- PbSrGe₂O₆ (#123): GGA-PBEsol unit cell dimension a 5.401 Å, c-axis length 3.824 Å, crystal density 7.978 g/cm^3, average nearest-neighbour interatomic distance 2.067 Å, d_min(Sr–first shell) 2.681 Å, d_max from Sr to its first coordination shell 2.701 Å
- NiCoFe₂ (#139): GGA-PBEsol unit cell dimension a 3.553 Å, c-axis length 6.849 Å, crystal density 8.809 g/cm^3, average nearest-neighbour interatomic distance 2.467 Å
- Pd₅Co₂Fe₃ (#12), +0.8% biaxial strain in the (100) plane: GGA-PBE unit cell dimension a 13.61 Å, b-axis length 3.824 Å, c-axis length 5.411 Å, crystal density 9.853 g/cm^3, average nearest-neighbour interatomic distance 2.652 Å, d_min(Co–first shell) 2.659 Å
- linnaeite (cobalt(II,III) sulfide): r²SCAN unit cell dimension a 9.253 Å, crystal density 5.115 g/cm^3, average nearest-neighbour interatomic distance 2.157 Å [measured: a = 9.457 Å (linnaeite, spinel), density 4.86 g/cm³ (linneite, cubic)]
- Al₄NiCo₂Ir (#47): GGA-PBEsol unit cell dimension a 2.891 Å, b-axis length 5.749 Å, c-axis length 5.796 Å, crystal density 8.217 g/cm^3, average nearest-neighbour interatomic distance 2.473 Å, d_min(Co–first shell) 2.444 Å
- NbTa₂Si₆ (#21), -1.6% biaxial strain in the (100) plane: GGA-PBE unit cell dimension a 4.843 Å, b-axis length 8.202 Å, c-axis length 6.501 Å, crystal density 8.017 g/cm^3, average nearest-neighbour interatomic distance 2.551 Å, d_min(Si–first shell) 2.534 Å
- GaBP2 (P3m1): GGA-PBEsol unit cell dimension a 3.488 Å, c-axis length 5.907 Å, crystal density 3.801 g/cm^3, average nearest-neighbour interatomic distance 2.074 Å, d_min(P–first shell) 1.974 Å, d_max from P to its first coordination shell 2.332 Å
- SnGe7Se8 (Cm): rVV10 unit cell dimension a 9.006 Å, b-axis length 7.971 Å, c-axis length 11.38 Å, crystal density 5.119 g/cm^3, average nearest-neighbour interatomic distance 2.625 Å, lattice parameter β (conventional cell) 90.20 °
- Pb5SnS4Se2 (C2/m): GGA-PBE unit cell dimension a 22.23 Å, b-axis length 4.281 Å, c-axis length 7.412 Å, crystal density 7.196 g/cm^3, average nearest-neighbour interatomic distance 2.999 Å, lattice parameter β (conventional cell) 109.5 °
- ordered Ta₀.₅Nb₀.₅P₂ (#8): GGA-PBE unit cell dimension a 8.900 Å, b-axis length 3.287 Å, c-axis length 7.552 Å, crystal density 6.846 g/cm^3, average nearest-neighbour interatomic distance 2.468 Å, lattice parameter β (conventional cell) 119.1 °
- InSc₂YN₄ (#139), -0.8% uniaxial strain along [110]: GGA-PBE unit cell dimension a 4.670 Å, c-axis length 9.322 Å, crystal density 5.712 g/cm^3, average nearest-neighbour interatomic distance 2.330 Å, d_min(Y–first shell) 2.328 Å, d_max from Y to its first coordination shell 2.335 Å
- rutile-type magnesium dihydride: r²SCAN unit cell dimension a 4.472 Å, c-axis length 2.989 Å, crystal density 1.462 g/cm^3, average nearest-neighbour interatomic distance 1.927 Å, minimum nearest-neighbour distance for Mg 1.927 Å [measured: a = 4.503, c = 3.012 Å (α, rutile type), density 1.45 g/cm³ (tetragonal, 298 K)]
- indium monobromide, isolated sheet: GGA-PBE unit cell dimension a 4.675 Å, average nearest-neighbour interatomic distance 3.028 Å, geometric thickness (center to center of the outermost atoms) 3.401 Å
- Si₇Ge₄Sn₃ (#8), +1.2% biaxial strain in the (010) plane: GGA-PBE unit cell dimension a 18.11 Å, b-axis length 4.073 Å, c-axis length 10.16 Å, crystal density 4.040 g/cm^3, average nearest-neighbour interatomic distance 2.465 Å, d_min(Sn–first shell) 2.584 Å
- LiLaPbP2 (Pmmm): GGA-PBEsol unit cell dimension a 4.025 Å, b-axis length 4.125 Å, c-axis length 6.402 Å, crystal density 6.484 g/cm^3, average nearest-neighbour interatomic distance 2.673 Å
- WTaS₂Se₂ (#156), +1.2% uniaxial strain along [1-100]: PBE+D3(BJ) unit cell dimension a 3.313 Å, c-axis length 24.74 Å, crystal density 8.350 g/cm^3, average nearest-neighbour interatomic distance 2.491 Å, d_min(W–first shell) 2.425 Å, d_max from W to its first coordination shell 2.556 Å